DFT results

Task: estimate the DFT (LDA) result for LiTlC (F-43m).
Answer: calculated band gap 0.00 eV

Q: What does DD-r2SCANH give for ordered Mg₀.₅Zn₀.₅O (No. 164) (under uniaxial strain of +1% in the [0001] direction, other dimensions fixed)?
A: The calculated band gap is 4.73 eV.
In experiments on Mg0.5Zn0.5O (alloy), the band gap is 4.5 eV (film).

Q: What does vdW-DF2 give for RuNiZnGa (F-43m)?
A: The calculated band gap is 0.00 eV.

Task: estimate the DD-RSH-CAM result for Cs₂PbBr₄ (No. 12) (+2% biaxial strain in (010), no Poisson relaxation).
Answer: calculated band gap 5.06 eV

Task: estimate the hybrid DFT (HSE06) result for LaRu2Zn2C (P4/mmm).
Answer: calculated band gap 0.00 eV

Q: What does hybrid DFT (HSE06) give for stannite-type Cu₂ZnGeTe₄?
A: The calculated band gap is 0.50 eV.

Q: What does HISS give for MgLa₂HfO₆ (No. 148)?
A: The calculated band gap is 7.09 eV.

Task: estimate the r2SCAN+SOC result for RhAl₃ (No. 15).
Answer: calculated band gap 0.00 eV

Q: What does DFT (LDA) give for Ti2MoGa (P4/mmm)?
A: The calculated band gap is 0.00 eV.

Q: What does HSEsol give for Ta2AuMg (P4/mmm)?
A: The calculated band gap is 0.00 eV.

Q: What does HSEsol give for ordered Hf₀.₅Zr₀.₅RuSb (No. 115) (-1.2% axial strain in the [110] direction)?
A: The calculated band gap is 0.00 eV.

Task: estimate the HSEsol+SOC result for MoPt₂ (No. 71) (-2% axial strain in the [010] direction).
Answer: calculated band gap 0.00 eV